| formula | space group | case | measured | theory | remark | result |
|---|---|---|---|---|---|---|
| Ta5Ge3 | I4/mcm, tetragonal | - | band gap = 0 eV (α, metallic, no gap) | r²SCAN | - | calculated bandgap 0.00 eV |
| Ag2Y3CuTe6 | P31m, trigonal | temperature: 300 | - | Boltzmann equation in PET-MAD, on a structure that the potential relaxed and DFT didn't | - | off-diagonal share of the lattice thermal conductivity at room temperature in an MLIP-based BTE calculation 12.38 %; four-phonon scattering fraction for heat-carrying phonons at room temperature (BTE, MLIP) 13.4 %; κ-weighted median phonon MFP (MLIP, BTE, 300 K) 33.8 nm; 300 K lattice thermal conductivity (LTC) along a from the Peierls–Boltzmann equation using a machine-learned potential 1.42 W/(m K); BTE-calculated LTC along the b axis at room temperature using a machine-learning force field (MLFF) 1.42 W/(m K); κ_ph ∥ c (300 K, BTE, ML potential) 0.82 W/(m K) |
| Y4BiTe4 | P-3m1, trigonal | - | - | r2SCAN+rVV10, from the Fermi surface | - | mean intraband plasma frequency 2.23 eV |
| KCaI3 | R3c | temperature: 300 | - | Boltzmann equation in PET-MAD, on a structure that the potential relaxed and DFT didn't | - | average phonon broadening relative to mode frequency at room temperature from the BTE with a machine-learning force field 8.90 % |
| FeSbO4 (iron antimonate) | Cmmm, orthorhombic | - | - | r2SCAN+U | with a gain too small to trust | twist rate of the spin spiral 221 ° per nm; spin-spiral wavelength λ 16 Å; departure from collinearity between the closest mutually rotated neighbouring moments in the spiral 74 deg |
| BaPbHfTiS6 | P21/m, monoclinic | - | - | r²SCAN | - | heat of formation -1.63 eV per atom |
| Hf2MoTe2 | I4/mmm | - | - | r2SCAN+rVV10 | - | total magnetic moment per atom 0.00 μB/atom |
| Mn9As3Te4 | I-4m2, tetragonal | - | - | r²SCAN | - | ρ 5.15 g/cm3; energy above the convex hull of competing phases 37 meV atom⁻¹; cohesive energy of the solid 3.39 eV per atom; density of states at the Fermi level 0.17 per eV per atom |